First-principles data

Compound, Space group, Case, Functional, Remark, Surface energy per unit area [J/m^2]
Mn2Ti2F15, C2, (001) surface, r2SCAN+U+rVV10, may be polar, 0.5
rhombohedral Ti6Ru7Al, R-3, (21-34) facet, r²SCAN, -, 3.0
orthorhombic LaOsO3, Pnma, (121) facet, r²SCAN, perhaps lowered by a distortion, 1.2
cubic Zr4C3O, Pm-3m, (100) facet, r²SCAN, -, 1.6
Cu6TaO8Cl, Fm-3m, (331) surface, r2SCAN+U+rVV10, may be polar, 1.2
orthorhombic germanium disulfide, Ibam, (110) facet, r2SCAN+rVV10, -, 0.1
orthorhombic silver indium sulfide, -, (120) facet, r2SCAN+rVV10, -, 0.6
tetragonal Ag3Ge5As4P2, I-42m, (112) facet, r²SCAN, may be polar, 0.8
cubic Al2Hf2O7, Fd-3m, (111) facet, r²SCAN, -, 1.0
monoclinic Mo2N3, Cm, (111) facet, r²SCAN, -, 2.0
hexagonal HfTiNbSnB5, P-6m2, (0001) facet, r²SCAN, -, 0.2
tetragonal ordered Mg0.5Zn0.5Pd, I4/mmm, (100) facet, r²SCAN, -, 1.4
monoclinic RhPt3Sb4, P2/m, (010) facet, r²SCAN, -, 0.8
Be2Zn3Al5As5Te5, P2221, (011) surface, r²SCAN, -, 0.6
orthorhombic LiCuGaAlS4, P2221, (120) facet, r2SCAN+rVV10, -, 0.8
tetragonal Sr8PtBi5, I-4, (001) facet, r2SCAN+rVV10, -, 0.7
LaNi4Rh, Cmmm, (131) surface, r²SCAN, -, 1.8
orthorhombic SrRhAl4, Cmcm, (061) facet, r²SCAN, perhaps lowered by a distortion, 0.9
hexagonal ErScNi, P-62m, "(0001) facet, spin polarization neglected", r²SCAN, -, 1.2
rhombohedral Sc2MoAl3, R-3m, (01-12) facet, r²SCAN, -, 1.9
rhombohedral Zr2VAl3, R-3m, (02-21) facet, GGA-PBEsol, -, 2.0
Mn9Cu2Al5, P4mm, (001) surface, r²SCAN, -, 1.6
monoclinic Sc2Zr3C3O3, P21/m, (001) facet, r²SCAN, -, 0.5
hexagonal WSi2N4, P63/mmc, (0001) facet, r²SCAN, -, 0.1